Calculated properties

[PET-OMAD-S (machine-learned potential)] Rh10TiGe5 (Pm): shear modulus (VRH average) = 68.07 GPa, VRH Young's modulus = 183.1 GPa, Poisson's ratio (Voigt–Reuss–Hill average) = 0.345, polycrystalline longitudinal sound velocity = 5.143 km s⁻¹, transverse acoustic velocity v_T in polycrystalline form = 2.503 km s⁻¹, Debye temperature from elastic wave velocities = 349.4 K
[PET-OMat-S (machine-learned potential)] lithium chromium selenide LiCrSe₂ (R3̄m, #166): shear modulus (VRH average) = 33.13 GPa, VRH Young's modulus = 81.36 GPa, C11 = 109.5 GPa, C12 = 29.90 GPa, C13 = 24.18 GPa, C33 = 79.67 GPa
[EV93] Mn-Ni-Zn-Cd compound MnNiZn₄Cd₂ (P4/mmm, #123): power reflection coefficient at 589 nm = 60.24 %, index of refraction at 589 nm = 2.977, imaginary part of the refractive index at 589 nm = 3.759, index of refraction at 193 nm = 0.702, imaginary part of the refractive index at 193 nm = 2.034
[PBEsol] barium strontium platinum telluride BaSr₃Pt₄Te₄ (C2/m, #12), [010] axis strained uniaxially by +0.5%: V/N = 26.4 Å^3/atom
[HSE06] lithium calcium silver chloride LiCa₂AgCl₆ (R3, #146), -1% equibiaxial strain in (0001) (remark: doubtful): hole conductivity effective mass (directional harmonic mean) = 3.176 m₀
[HSE06] MgCu2SiSSe3 (Cm), +1.6% biaxial strain in the (001) plane, other dimensions held: CBM effective mass = 0.19 m₀
[HSE06] Hf-Pt compound HfPt₇ (Fm3̄m, #225) (remark: doubtful: it includes the strain energy of another functional's geometry): formation enthalpy = -0.61 eV per atom
[r²SCAN] Nb-In compound Nb₄In₃ (I4/mmm, #139): V/N = 19.9 Å^3/atom
[GW (G0W0@HSE06)] hexagonal NiSrO₃ (P6₃/mmc, #194), at p = 9 GPa (remark: doubtful: the differences between the cells may be largely numerical noise or rounding): calculated E_g (direct) = 3.891 eV, median energy of optical transitions = 6.373 eV
[r²SCAN] Sn₄CGe₃ (P3m1, #156), +1.8% shear deformation between [0001] and [11̄00] (remark: doubtful): near-Fermi-level density of states (DOS, window half-width ≈ 0.2 eV) = 0.238 states/eV per atom
[r²SCAN+D3(BJ)] 3R-NbS₂ (R3m, #160), at p = 1 GPa: power reflection coefficient at 589 nm = 25.72 %, index of refraction at 589 nm = 3.026, imaginary part of the refractive index at 589 nm = 0.297, index of refraction at 193 nm = 1.947, imaginary part of the refractive index at 193 nm = 2.216
[mBEEF] cesium beryllium arsenide CsBe₄As₃ (P4/mmm, #123), [001] axis strained uniaxially by -3%: calculated energy gap = 0.90 eV
[PBEsol] Ta-W-Mo compound Ta₃W₂Mo₃ (Immm, #71), [010] axis strained uniaxially by +0.8%: V/N = 16.2 Å^3/atom
[r²SCAN] tin molybdenum sulfide SnMoS₄, two-dimensional crystal: lattice parameter a = 5.755 Å, b-axis length = 7.150 Å, avg. NN distance r_NN = 2.447 Å, distance between the outermost atomic planes = 3.158 Å, shortest Sn–neighbor distance in the first coordination shell = 2.582 Å, distance from tin to the furthest atom in its first coordination sphere = 2.711 Å
[CHGNet 0.3.0 (machine-learned potential)] ZrHfS₂Te₂, two-dimensional crystal, ε_yy = +1.5%, other strain components zero, y in-plane and ⊥ shortest lattice vector: energy difference ΔE with respect to the unstrained lattice = 0.607 meV atom⁻¹, uniaxial stress as force per unit width (positive for tension) = 0.312 N/m
[PET-OMat-S (machine-learned potential)] Mn-Co-Ga compound MnCo₄Ga₃ (Pmmm, #47), +1.6% equibiaxial strain in (100): energy difference ΔE with respect to the unstrained lattice = 3.282 meV atom⁻¹, half-trace of the in-plane stress tensor (compression negative) = 2.766 GPa
[PET-OMat-S (machine-learned potential)] Zn₄MgSSe₄ (I4̄m2, #119), in the CdZn₄SSe₄ lattice: C44 = 32.41 GPa, Poisson's ratio (Voigt–Reuss–Hill average) = 0.286, polycrystalline longitudinal sound velocity = 4.368 km s⁻¹, transverse acoustic velocity v_T in polycrystalline form = 2.392 km s⁻¹, Debye temperature from elastic wave velocities = 275.1 K
[PBEsol] Ru-Co-Ni compound Ru₄Co₅Ni (P6̄m2, #187): net magnetic moment μ = 0.76 μB/atom
[HSE06] PdK₂F₃I (Amm2, #38): V/N = 22.4 Å^3/atom
[GW (G0W0@HSE06)] MgZnS2 (P-4m2), +0.75% biaxial strain in the (001) plane: calculated E_g (direct) = 4.574 eV
[HSE06] Na2MoF6 (P-31m), +1.5% biaxial strain in the (10-10) plane: net magnetic moment μ = 0.22 μB/atom
[r²SCAN] BaOsFeO6 (P312) (remark: doubtful: the average over energy may be far from the value at the Fermi level itself, and can even change the other way): near-Fermi-level density of states (DOS, window half-width ≈ 0.4 eV) = 0.387 states/eV per atom, spin polarisation near the Fermi level = -62.67 %
[N12] zirconium titanium palladium silicide ZrTiPd₂Si₂ (P4̄m2, #115): frequency of the lowest Γ-point optical mode (negative values denote imaginary frequencies) = 117.9 cm-1
[r²SCAN] Nb-Rh-Cu compound NbRhCu₄ (F4̄3m, #216): near-Fermi-level density of states (DOS, window half-width ≈ 0.2 eV) = 0.281 states/eV per atom
[PBEsol] scandium nickel telluride Sc₇Ni₂Te₂ (Imm2, #44), [100] axis strained uniaxially by -1.5%: near-Fermi-level density of states (DOS, window half-width ≈ 0.4 eV) = 0.925 states/eV per atom, energy difference ΔE with respect to the unstrained lattice = 1.483 meV atom⁻¹, stress along the uniaxial loading direction (positive for tension) = -1.542 GPa
[GAM] titanium silver boride TiAgB (P3̄m1, #164): V/N = 13.4 Å^3/atom
[rigid-ion Morse (force field)] Ni2GeO4 (Fd-3m), -3% uniaxial strain along [110]: energy difference ΔE with respect to the unstrained lattice = 7.589 meV atom⁻¹, stress along the uniaxial loading direction (positive for tension) = -8.129 GPa
[r²SCAN] La-Pd-Zn compound LaPd₄Zn (P6̄m2, #187): near-Fermi-level density of states (DOS, window half-width ≈ 0.2 eV) = 0.383 states/eV per atom, E − E(Cmmm) = 74.73 meV atom⁻¹
[PBEsol] Ga₃In₃P₅As (P3m1, #156): V/N = 23.1 Å^3/atom
[PBEsol] Pt-Pd-Ni compound PtPd₂Ni₆ (C2/m, #12): net magnetic moment μ = 0.57 μB/atom
[LAK] SbAl₂NAs₂ (Imm2, #44): near-Fermi-level density of states (DOS, window half-width ≈ 0.2 eV) = 0.284 states/eV per atom
[DD-RSH-CAM] indium tungsten oxide In₆WO₁₂ (R3̄, #148): calculated energy gap = 4.45 eV